We ran r²SCAN+D3(BJ)-ATM on InAl3PAs3 [Pmm2] (-1% uniaxial strain along [010]) (remark: without LO-TO splitting) and found that its highest optical phonon frequency at Γ is 428 1/cm. When MoPt2-type VPt2 [Immm] is calculated with PET-MAD-S 1.6 (machine-learned potential), the lowest zone-center optical phonon frequency (negative if imaginary) is 98.41 1/cm. We ran r2SCAN on Ga6N4PAs [P3m1, trigonal] and found that its V/N is 14.3 Å³/atom. When Ca2SrSSe2 [Immm, orthorhombic] is calculated with HSE06, the lowest zone-center optical phonon frequency (negative if imaginary) is 109.4 1/cm. When NiCaC [P42/mmc, tetragonal] is calculated with HSE06, the lowest zone-center optical phonon frequency (negative if imaginary) is 101.1 1/cm. We ran PET-OMAD-S (machine-learned potential) on Ru2La2SiGe [Imma, orthorhombic] and found that its V/N is 21.2 Å³/atom. When B3 beryllium telluride (ε_[110] = -0.75%, uniaxial) is calculated with PBEsol, the energy difference ΔE with respect to the unstrained lattice is 0.482 meV per atom and the longitudinal stress in uniaxial tension (+) or compression (−) is -0.796 GPa. We ran HSE06 on AlNi2Mo [P4/mmm, tetragonal] and found that its computed band-gap energy is 0.00 eV. We ran r2SCAN on BiY2La2Sb [Imma, orthorhombic] and found that its ΔEf is -0.95 eV/atom. We ran LDA on Bi3Y3La3Te2Se [Cm, monoclinic] (at 4 GPa) and found that its electronic DOS in a window of about ±0.4 eV centered on the Fermi energy is 0.468 states/eV per atom. When K2NiBr5 [I4mm] is calculated with r2SCAN, the Hill shear modulus is 3.97 GPa, the aggregate Young's modulus Y (VRH) is 10.95 GPa, the C11 is 23.29 GPa, the C12 is 12.40 GPa, the C13 is 12.17 GPa and the C33 is 16.25 GPa. When Pt3V5 [P-4m2, tetragonal] is calculated with PBEsol, the lowest zone-center optical phonon frequency (negative if imaginary) is 84.64 1/cm.